amorphous In-Ga oxide (In:Ga = 1:1), O atom (bonded to 2 In and 2 Ga; 2.59 Å from the defect) at an O vacancy (charge +2; the missing O was bonded to 1 In and 2 Ga; nearest metals Ga at 2.2 Å, Ga at 2.3 Å, In at 2.5 Å, Ga at 2.8 Å and Ga at 3.6 Å) | HSE06 on r²SCAN geometries (remark: such values missed their lab check; a learned potential made the glass) | quadrupole coupling C_Q of ¹⁷O -2.99 MHz
As-substituted CdTe (F-43m, 6.25% As occupancy on the Te site, 9.0×10²⁰ cm⁻³), periodic doping, neutral charge state, lattice vectors held at pristine r2SCAN+rVV10 values, SOC off | HSE06 on r²SCAN geometries (remark: not checked against measurements) | dopant scattering potential for holes (rms matrix element times cell volume, between states 0.68 Å⁻¹ apart and 0.19 eV from the band edge) 98 eV Å³
activated complex through which HBr oxidatively adds to RhH(CO)₃ in the gas phase to yield RhH₂Br(CO)₃, reaction path with spin multiplicity 1 | ωB97X-D3(BJ) | magnitude of the imaginary frequency 376 cm-1 | total Hirshfeld charge on the first reactant's atoms 0.12 e
a shorted capacitor of polar (Pca21) Hf0.5Zr0.5O2 (001) between W(110) electrodes, 8 cation planes thick, ordered alloy, bcc W strained to fit the film, abrupt single-domain model, polarization counted from cubic fluorite, with 1 O added for each outermost cation at its top interface, polarized toward the top interface | RPBE on r²SCAN+rVV10 geometries (remark: not checked against measurements) | shift of the top interface's electron barrier from the stoichiometric interface's -0.56 eV
pristine surface of amorphous Al₂O₃, surface Al atom (bonded to 3 O, and to Br of the adsorbate; 0.1 Å below the adsorbate-free surface's top heavy atom) beside reacted HBr (split into Br (on Al) and H (on O)), adsorption density 0.90 nm⁻² | r²SCAN+rVV10 (remark: one small patch, and a learned potential made the glass; other products may be lower) | shortest bond length Al-O 1.71 Å | longest bond length Al-O 1.82 Å | bond length Al-Br (to the adsorbate) 2.28 Å
amorphous oxide with a metal composition of In:Ga:Zn = 1:2:1, O atom (bonded to 1 In, 1 Ga and 1 Zn; 2.19 Å from the defect) at interstitial H (charge +1; as a hydroxyl; nearest metals Ga at 2.5 Å, Ga at 2.5 Å, Zn at 2.9 Å, In at 3.0 Å and In at 3.9 Å) | DFT (r2SCAN) (remark: not checked against measurements; a learned potential made the glass; without the cell's charged background, about 0.2 eV higher per unit of positive charge; with the core hole its sign may differ) | initial-state O 1s binding-energy shift (relative to its element's mean in the defect-free film) 0.30 eV | initial-state O 1s binding-energy shift (relative to the same atom without the defect) 0.36 eV
SiO2 on the polar faces of 4H-SiC, C atom (bonded to 3 Si at 1.85 to 1.86 Å and 1 Sb at 2.16 Å; bonded to the added Sb; 1.4 Å into the 4H-SiC from the interface at the Si face (0001) of 4H-SiC) at a Si dangling bond (backed by three C) with Sb in place of the Si (charge 0; 0.3 Å into the 4H-SiC from the interface at the Si face (0001) of 4H-SiC) in a stack | r²SCAN ΔSCF on HSE06 geometries (remark: atoms' shifts narrowly missed their lab check; one small model of the interface) | core-level C 1s binding-energy shift (relative to the same atom without the defect) -0.13 eV
hydroxylated monoclinic-phase HfO₂ (-111), OH site density 2.3 per nm² terminal plus 2.3 per nm² bridging, reaction O-H* + VOCl3 → O-VOCl2* + HCl (first ligand exchange), periodic surface cell, 1.31 nm² | rev-vdW-DF2//r²SCAN+rVV10 (remark: not checked against measurements) | adsorption energy before reaction (negative if bound) -1.33 eV | reaction energy (from the separated reactants to the separated products) -0.76 eV | reaction energy (from the separated reactants to the separated products, at the best site found) -1.51 eV
a regular Si-Si bond near the interface of SiO2 on Si0.5Ge0.5(001) strained to Si, 1.5 Å into the Si0.5Ge0.5 from interface 1, at a site bonded to 1 Ge + 1 O + 2 Si | HISS (remark: one site in one model; one charge is only metastable; the same calculation in HSE06 missed its lab check) | transition level above valence band of Si0.5Ge0.5 (+2/0) -1.04 eV | transition level above valence band of Si0.5Ge0.5 (0/-1) 1.23 eV
wurtzite AlN in P63mc, Li on Al's site next to a vacancy of N, charge 0, spin 1/2, about Cs symmetry, nucleus: N with 4 Al at 1.85 to 1.91 Å, 1.85 Å from the atom with the most spin, mean of 2 alike, the lower in isotropic coupling's size of 2 such | hybrid DFT (HSE06) | net p spin on the atom (in its PAW sphere) 0.018 electrons
GaN, Li(Ga)–Sc(Ga) center, total magnetic moment 1 μB for q = -1 and 0 μB for q = -2 | r²SCAN + one-dimensional multiphonon theory with HSE06 coupling (remark: other routes probably dominate; depends on where the coupling is taken; such values missed their lab check badly, and real capture can be far faster) | direct multiphonon capture cross-section at 300 K (electron capture at charge -1) 4.4e-23 cm²
Si-doped 2H-WSe₂ (P63/mmc) with 2.08% of Se sites substituted (6.7×10²⁰ cm⁻³), layered crystal in bulk form, neutral dopant superlattice, r2SCAN+rVV10 cell parameters of the undoped host, SOC excluded | HSE06 on r²SCAN+rVV10 geometries (remark: not checked against measurements) | shift on doping of the lowest level into which the conduction band edge splits -0.062 eV | spectral weight of the lowest level into which the conduction band edge splits 32 % | shift on doping of the second-lowest level into which the conduction band edge splits 0.036 eV | spectral weight of the second-lowest level into which the conduction band edge splits 55 %
β-Si₃N₄(0001) slab terminated by 6.0 OH and 6.0 NH per square nanometer of surface, Zr atom (in C11H24N3Zr; bonded to 3 N and 5 C, and to O of the surface) of reacted ZrCp(NMe2)3 (turned into C11H24N3Zr (with H from the slab, on O)), adsorption density 0.67 nm⁻² | r²SCAN on r²SCAN+rVV10 geometries (remark: the surface is metastable, as it has a lower form; other products may be lower) | Bader charge of Zr (ground state) 2.33 e | Bader charge of Zr (with the core hole, counting its charge) 2.21 e | adsorbate's gain of Bader electrons with the core hole (which overstates the charge transfer) 0.14
MgZnO₂ (Pmc2₁) with 6.25% In substitution for Mg (1.3×10²¹ cm⁻³), ordered-alloy model, periodic arrangement of neutral dopant atoms, cell size and shape as in the undoped r2SCAN bulk | DFT (r2SCAN) (remark: not checked against measurements) | mean linear lattice strain if the cell were freed 0.481 % | lattice strain along a if the cell were freed 0.448 % | lattice strain along b if the cell were freed 0.405 % | lattice strain along c if the cell were freed 0.590 % | linear lattice strain per dopant density 3.63 Å³ | calculated change in the band gap from the dopants' lattice strain alone -0.047 eV
ZnO, Mg(Zn)–Va(O) center, total magnetic moment 0 μB for q = +2 and 1 μB for q = +1 | DD-r²SCAN (remark: one charge is never the lowest (negative U); the pair isn't bound at some charges; such values missed their lab check) | relaxation energy (charge +2, from the geometry of charge +1) 1.29 eV | Huang Rhys factor (charge +2, from the geometry of charge +1) 71 | effective phonon energy (charge +2, along the +2/+1 configuration coordinate) 16 meV | effective phonon energy (charge +1, along the +2/+1 configuration coordinate) 16 meV | emission width at 0 K (hole capture at charge +1) 0.43 eV
InP (110) surface, bare before adsorption, with 5.4 × 10¹⁴ I atoms/cm² adsorbed, removal of one surface atom as PI3(g), 1.47 nm^2 surface supercell | r²SCAN+rVV10 (remark: not checked against measurements; a rebuilt layer, which a real surface needn't reach; an upper bound) | removal energy (at the easiest site found, with any ligands taken from the surface) 4.10 eV
lanthanum-doped HfO₂, monoclinic P21/c polymorph, 6.25% cation-site substitution, 1.56% of O sites vacant as compensation, -3% biaxial strain relative to the polar phase's (111) plane, lowest-energy orientation for this phase, one Hf₃₀La₂O₆₃ SQS cell | DFT (PBEsol) (remark: not checked against measurements) | energy relative to the polar Pca21 film 11.2 meV per formula unit
reaction Co(acac)2(g) + CH3CH2OH(g) → Co(s) + CH3CHO(g) + 4 C2H4(g) + 2 CO2(g), acac: acetylacetonate | r²SCAN+rVV10//rev-vdW-DF2 (remark: this method missed its lab check, putting depositions too far uphill) | electronic reaction energy 3.77 eV | reaction free energy with each gas at 1 bar (200 °C) -0.40 eV | reaction free energy with each gas at 1 bar (300 °C) -1.17 eV | reaction free energy with each gas at 1 bar (400 °C) -1.94 eV
gaseous WOCl4(OMe2), name: tetrachloro(dimethyl ether)oxotungsten | G0W0@ωB97X-D3(BJ)//ωB97X-D3(BJ) (remark: not checked against measurements) | binding energy of occupied level 13 (counted from the highest, with levels of like energy grouped) 14.8 eV | binding energy of occupied level 14 (counted from the highest, with levels of like energy grouped) 15.1 eV | binding energy of occupied level 15 (counted from the highest, with levels of like energy grouped) 15.1 eV | binding energy of occupied level 16 (counted from the highest, with levels of like energy grouped) 17.3 eV | binding energy of occupied level 17 (counted from the highest, with levels of like energy grouped) 17.4 eV | binding energy of occupied level 18 (counted from the highest, with levels of like energy grouped) 17.8 eV
Ge(100)-p(2×2) (clean, buckled dimers), band of the C-H stretch of CH3 bonded to C (one mode per cell) at the reacting site after the step Hf(NEtMe)4 → Hf(NEtMe)3* + NEtMe*, supercell cross-section 1.3 nm² | DFT (PBEsol) (remark: another conformer than in r2SCAN+rVV10; the product may have lower forms) | mean length of the stretching bonds 1.105 Å
LaCl₃ bulk phase in P63/m, etch reaction LaCl3(s) + 2 PEt3(g) → LaCl3(PEt3)2(g) | r²SCAN+rVV10 | overall reaction energy per atom removed 1.13 eV
Zn 2-atom cluster supported on TiN(111) with a complete O layer occupying the next layer of N sites, lowest-energy structure found, unreacted with the surface | RPBE (remark: the same calculation in r2SCAN+rVV10 missed its lab check; an idealized termination) | binding energy per atom against isolated adatoms (positive if bound) 0.02 eV | energy to detach one atom as an isolated adatom 0.03 eV | energy per atom relative to the bulk metal 0.71 eV | binding energy per atom against free atoms (positive if bound) 0.03 eV
4H-SiC in P63mc, Al on Si's site next to a vacancy of C, on the hexagonal site of Si and the quasi-cubic site of C, net spin 0 μB at charge -1 and 1 μB at charge -2, in a metastable form at charge -1 | HISS + one-dimensional multiphonon theory with HSE06 coupling (remark: the spin is unsure; a lower electronic state was found; depends on where the coupling is taken; such values missed their lab check badly, and real capture can be far faster) | direct multiphonon capture cross-section at 300 K (electron capture at charge -1) 1.5e-20 cm²
a-Ga-Zn-O (cation ratio Ga:Zn = 5:1), Ga atom (bonded to 4 O; 3.89 Å from the defect) at an O vacancy (charge +2; the missing O was bonded to 3 Ga; nearest metals Ga at 1.9 Å, Ga at 2.2 Å, Ga at 2.3 Å, Ga at 3.0 Å and Ga at 3.5 Å) | HSE06 on r²SCAN geometries (remark: such values missed their lab check; a learned potential made the glass; the sign means little, as η is near 1) | quadrupole coupling C_Q of ⁷¹Ga 16.9 MHz